DFT results

1. aqueous cleavage of the Si-N bond of Si(OPO(OH)2)(OH)2-NHSiH3 (a cluster model of nitride in phosphoric acid) by HF with HCl, 3 extra explicit H2O, [preassociated etchant] = 1 M, associative mechanism: ωB97M-V/SMD//B3LYP-D4 (remark: this method missed its lab check) electronic energy of the entrance-channel complex relative to the separated-reactant asymptote -82.2 kJ mol⁻¹, electronic energy of the first transition state (Si–F bond formation with hydrogen transfer) with respect to the isolated reactants -76.0 kJ mol⁻¹, ΔE_el(separated reactants → intermediate adduct) -137.9 kJ mol⁻¹, electronic energy of TS2 (Si-N bond cleavage) relative to the separated reactants -112.8 kJ mol⁻¹, E_elec(PC) rel. to isolated reactants -169.3 kJ mol⁻¹
2. surface reaction Ir(CH2CHCH2)(CO)3(ads) + O(ads) → Ir(CH2CHCH2)(CO)2(ads) + CO2(ads) on Ir(211) bearing 7.7 preadsorbed O per nm², 1.82 nm² of surface per periodic cell: rev-vdW-DF2 (remark: the barrier may be too high, as the path starts above the reactants' lowest state; a lower path, on which other bonds change too, may exist) TS Ir···C distance (bond cleavage) 2.10 Å, transition-state C–O distance for the bond being formed 2.01 Å, abs(ν_imag) at the TS, rigid slab 315 cm⁻¹, Bader charge on the adsorbate in the transition state (net) -0.77 e, ZPE difference between transition state and initial state -0.02 eV
3. amorphous In-Zn oxide (In:Zn = 1:5), 60 Zn atoms, defect-free, quenched sample 4: LAK on r2SCAN geometries (remark: such values missed their lab check; a learned potential made the glass) mean absolute ⁶⁷Zn quadrupolar coupling constant C_Q over all sites 20.5 MHz, ⁶⁷Zn QCC C_Q (mean magnitude over the 50 atoms with oxygen coordination number 4) 21.0 MHz, ⁶⁷Zn QCC C_Q (mean magnitude over the 9 atoms with oxygen coordination number 5) 14.0 MHz
4. zincblende InP (No. 216), complex formed by an O-for-P substitution and an In vacancy, charge -1, spin 1/2, about Cs symmetry, nucleus: In with 4 P at 2.53 to 2.60 Å, 6.36 Å from the atom with the most spin, mean of 2 alike: HSE atomic spin population (Voronoi partitioning) 0.007 electrons, spin-up minus spin-down s occupation in the atom's PAW sphere 0.002 electrons, atomic p spin population ρ_p (PAW sphere) 0.006 electrons, N_d↑ − N_d↓ in the atom's PAW sphere 0.001 electrons
5. orthorhombic Mo2C (No. 60), Si impurity, rich limits from the elemental reference phases or the onset of spontaneous vacancy formation, neglecting secondary compound phases: PBEsol on r2SCAN geometries (remark: the same calculation in r2SCAN missed its lab check) equilibrium E_a for Mo-vacancy-assisted diffusion from the ground-state site, Mo-rich 5.27 eV, C-rich equilibrium activation enthalpy of diffusion via V_Mo, with its most stable site as the zero of energy 4.97 eV
6. W (Pm-3n), Pd migration by the interstitial mechanism: optB86b-vdW on r2SCAN geometries (remark: the same calculation in r2SCAN missed its lab check) highest saddle-point energy relative to the substitutional solute 7.08 eV
7. clean Ru(0001) surface, O atom (bonded to P, and to Ru of the surface) of intact adsorbed BuPO3H2, θ = 0.63 nm⁻²: r2SCAN ΔSCF on r2SCAN+rVV10 geometries (remark: its lab check passed, but had no case like this) O 1s binding energy (referenced to the Fermi level, calibrated to one measured line) 531.42 eV
8. OH-covered α-Al2O3(0001), 15.3 bridging OH per nm², one impact of a neutral 25 eV Ar atom, normal incidence, impact parameter 1.44 Å to H (0.8 Å above the top) and 0.95 Å to O (at the top), slab at 0 K, depths below the host's highest atom, negative above it: r2SCAN molecular dynamics (remark: one trajectory, not a mean) distance between the projectile and the closest atom at time 37.4 fs 1.71 Å, distance between the projectile and the closest atom at time 52.4 fs 1.61 Å, distance between the projectile and the closest atom at time 128 fs 2.29 Å, distance between the projectile and the closest atom at time 168.7 fs 1.89 Å, distance between the projectile and the closest atom at time 197 fs 2.38 Å, distance between the projectile and the closest atom at time 224.6 fs 3.12 Å
9. indium zinc oxide (amorphous, 5 In per 1 Zn), O atom (neighbours In at 2.08 Å (which has 6 O), In at 2.17 Å (6 O), In at 2.28 Å (5 O), In at 2.29 Å (6 O)), defect-free quenched configuration #7, spectral broadening 1 eV, measured ZnO peak used as the energy calibration standard: r2SCAN with half a core hole (remark: not checked against measurements; a learned potential made the glass) O K-edge σ_abs at peak 1 of 3 1.28 Mb, O K-edge XANES peak height (absolute cross section, 2nd of 3 peaks) 1.01 Mb, O K-edge XANES peak cross-section (peak 3 of 3) 0.38 Mb
10. COOH adsorbed on Mo(110) precovered with 7.1 CO per nm², 1.12 nm² cell: r2SCAN+rVV10//rev-vdW-DF2 (remark: the same calculation in rev-vdW-DF2 missed its lab check on clean surfaces) ΔE_f (vs. H2O(g), CH4(g), H2(g)) 0.76 eV, adsorption energy difference from the bare surface (positive if weaker) 0.15 eV
11. Si(100)-(2×1), with one F on each dimer atom, C atom (in C4F5; bonded to 2 C, and to Si of the surface) of reacted hexafluorobutadiene (split into C4F5 (on Si) and F (on Si)), coverage 0.85 per nm²: r2SCAN ΔSCF on r2SCAN+rVV10 geometries (remark: its lab check passed, but had no case like this; other products may be lower) C 1s BE (vs. E_vac of the adsorbate-free surface, one-point calibration to experiment) 290.77 eV
12. AlCp adsorbed on Al-terminated D023-ZrAl3(110): detailed balance with unit sticking on optB88-vdW//rev-vdW-DF2 (remark: the same calculation in rev-vdW-DF2 missed its lab check on binding energies) log10(k_des/s⁻¹) at 200 °C -1.2, log10(k_des/s⁻¹) at 300 °C 1.8, log10(k_des/s⁻¹) at 400 °C 3.8
13. amorphous Ga-Zn oxide (Ga:Zn = 2:1), O atom (bonded to 2 Ga and 1 Zn; 3.60 Å from the defect) at an O vacancy (charge +2; the missing O was bonded to 3 Ga; nearest metals Ga at 2.5 Å, Ga at 3.3 Å, Zn at 3.3 Å, Zn at 3.4 Å and Ga at 3.5 Å): LAK on r2SCAN geometries (remark: such values missed their lab check; a learned potential made the glass; includes a lasting rearrangement of the glass) ¹⁷O QCC (C_Q) 4.07 MHz
14. an extra Re atom in amorphous Ti42Si8N50, relaxed from the largest voids, mean over sites: RPBE on r2SCAN geometries (remark: not checked against measurements; a learned potential made the glass; the glass settled further at some sites) solution energy relative to bulk Re 1.17 eV
15. zinc-blende GaP (F-43m), Y on Ga's site, charge 0, atom: P with 3 Ga at 2.34 Å and 1 Y at 2.63 Å, 2.6 Å from the defect: r2SCAN ΔSCF (remark: such values missed their lab check, which had only other elements; one k-point can split like atoms by about 0.3 eV) P 2p binding energy shift with respect to the pristine bulk -0.51 eV, initial-state contribution to the P 2p core-level shift relative to the perfect crystal -0.62 eV, ΔE_B(P 2p) due to final-state effects (vs. the pristine host) 0.11 eV
16. 2H-AlN, complex formed by a C-for-N substitution and an Al vacancy, overall spin moment 0 μB when the defect charge is 0, 1 μB when it is -1, metastable arrangement when it is -1: r²SCAN (remark: it has rearranged away from the named sites; one charge is never the lowest (negative U); the same atoms are lower as another defect; such values missed their lab check) emission bandwidth at 0 K for hole capture by a center of charge -1 0.62 eV